Simulation summary

Q: What does PET-OMAD-S (machine-learned potential) give for O4PtSn [No. 10]?
A: The bulk modulus K is 205 GPa.

Task: estimate the PET-OMat-S (machine-learned potential) result for Co2Sb2Ta [No. 164].
Answer: bulk modulus K 28 GPa

Task: estimate the GGA-PBEsol result for In2S4Te [No. 87].
Answer: bulk modulus K 20 GPa

Task: estimate the GGA-PBEsol result for ordered Na0.5Li0.5AlTe2 [No. 82].
Answer: bulk modulus K 26 GPa

Q: What does MACE-MPA-0 (machine-learned potential) give for AlInO3 [No. 11]?
A: The bulk modulus K is 128 GPa.

Task: estimate the PET-MAD-S 1.6 (machine-learned potential) result for AlF6La [No. 225].
Answer: bulk modulus K 82 GPa

Q: What does PET-OMat-S (machine-learned potential) give for CHfMo [No. 157]?
A: The bulk modulus K is 224 GPa.

Q: What does rigid-ion Morse (force field) give for SrCaZr2O6 [Imm2]?
A: The bulk modulus K is 174 GPa.

Task: estimate the PET-OMAD-S (machine-learned potential) result for AlPdTi [No. 194].
Answer: bulk modulus K 143 GPa

Q: What does SevenNet-0 (machine-learned potential) give for NbSbP2O10 [P4mm]?
A: The bulk modulus K is 127 GPa.

Q: What does GGA-PBEsol give for Pt2TaZn [No. 25]?
A: The bulk modulus K is 227 GPa.

Task: estimate the PET-OMAD-S (machine-learned potential) result for ordered Ga0.4Al0.6Sb [No. 5].
Answer: bulk modulus K 48 GPa

Task: estimate the GGA-PBEsol result for ordered CuBS1.5Se0.5 [No. 5].
Answer: bulk modulus K 121 GPa

Q: What does MACE-MPA-0 (machine-learned potential) give for MoO4Y [No. 15]?
A: The bulk modulus K is 144 GPa.

Q: What does SevenNet-0 (machine-learned potential) give for Mg2PtZn [No. 194]?
A: The bulk modulus K is 88 GPa.

Task: estimate the PET-OMat-S (machine-learned potential) result for TaGeSb [P4/nmm].
Answer: bulk modulus K 127 GPa